When the (101) surface of CuAl2-type CrSb2 (space group I4/mcm) (6.5 Å film) is calculated with DFT (PBE), the surface energy is 0.59 J/m2.
When a (100) slab of SnMgO2 (space group No. 129) (9.3 Å slab) is calculated with DFT (PBE), the surface energy is 0.62 J/m2.
When a (11-20) slab of PdSe (space group No. 194) (3.8 Å slab) is calculated with PET-MAD-S 1.6 (machine-learned potential), the surface energy is 0.48 J/m2.
We ran MACE-MPA-0+D3(BJ) (machine-learned potential) on a (100) slab of Cu3In2AlO6 (space group No. 12) (7.1 Å slab) and found that its surface energy is 1.92 J/m2.
As measured, Ag (Fm-3m) has a mean surface energy of 1.086 J/m². When a (100) slab of Ag (space group No. 12) (10.3 Å slab) is calculated with DFT (PBEsol) (remark: doubtful: it includes the strain energy of another functional's geometry), the surface energy is 1.15 J/m2.
When a (001) slab of ZrAgGe (space group No. 139) (21.5 Å slab) is calculated with DFT (PBEsol), the surface energy is 1.68 J/m2.
When a (001) slab of ZrTi2N3 (space group No. 71) (4.6 Å slab) is calculated with DFT (r2SCAN), the surface energy is 3.19 J/m2.
We ran DFT (r2SCAN) on a (001) slab of scrutinyite-type SnO2 (7.9 Å slab) and found that its surface energy is 1.73 J/m2.
When a (100) slab of ZrTiO4 (space group No. 119) (3.9 Å slab) is calculated with DFT (PBEsol) (remark: doubtful: it includes the strain energy of another functional's geometry), the surface energy is 0.65 J/m2.
We ran DFT-LDA on a (11-20) slab of TaNbC2 (space group No. 187) (5.5 Å slab) and found that its surface energy is 2.48 J/m2.
We ran DFT (PBE) on a (10-10) slab of 2H-GaSb (3.8 Å slab) and found that its surface energy is 0.33 J/m2.
We ran revPBE on a (11-20) slab of WP (space group No. 187) (9.6 Å slab) (remark: doubtful: it includes the strain energy of another functional's geometry) and found that its surface energy is 2.26 J/m2.
We ran DFT-LDA on a (111) slab of fluorite-type NiSi2 (12.4 Å slab) and found that its surface energy is 1.26 J/m2.
When a (11-20) slab of CdHgSe2 (space group No. 156) (4.3 Å slab) is calculated with DFT-LDA (remark: doubtful: it includes the strain energy of another functional's geometry), the surface energy is 0.36 J/m2.
We ran SevenNet-l3i5 (machine-learned potential) on a (010) slab of Ta3CN2 (space group No. 8) (5.9 Å slab) and found that its surface energy is 2.72 J/m2.
When a (001) slab of Au3Ag2 (space group No. 71) (14.3 Å slab) is calculated with EAM (force field), the surface energy is 0.90 J/m2.
In the lab, Au (Fm-3m) shows a mean surface energy of 1.39 J/m² (at the melting point). When the (110) surface of Au (space group Fm-3m) (4.3 Å film) is calculated with r²SCAN+SOC (remark: doubtful: it includes the strain energy of another functional's geometry), the surface energy is 1.17 J/m2.
When the (11-20) surface of Be2Co4GaGe (space group R-3m) (7.7 Å film) is calculated with DFT (PBEsol), the surface energy is 2.41 J/m2.
When a (10-11) slab of As3P (space group No. 166) (21.7 Å slab) is calculated with SCAN (remark: doubtful: it includes the strain energy of another functional's geometry), the surface energy is 0.34 J/m2.
We ran SevenNet-0 (machine-learned potential) on a (11-20) slab of NiPt (space group No. 166) (8.0 Å slab) and found that its surface energy is 1.99 J/m2.
When a (11-20) slab of InAlPSb (space group No. 160) (4.3 Å slab) is calculated with r²SCAN+D3(BJ) (remark: doubtful: it includes the strain energy of another functional's geometry), the surface energy is 0.63 J/m2.
When a (11-20) slab of Zn2SeTe (space group No. 156) (4.2 Å slab) is calculated with PBEsol+D3(BJ) (remark: doubtful: it includes the strain energy of another functional's geometry), the surface energy is 0.48 J/m2.
When a (001) slab of niningerite (MgS) (15.5 Å slab) is calculated with DFT (PBE) (remark: doubtful: it includes the strain energy of another functional's geometry), the surface energy is 0.38 J/m2.
Experimentally, InAs (F-43m) has a surface energy of 0.43 J/m² (single crystal, (110) face, indentation). We ran DFT (r2SCAN) on a (10-10) slab of wurtzite InAs (3.7 Å slab) and found that its surface energy is 0.43 J/m2.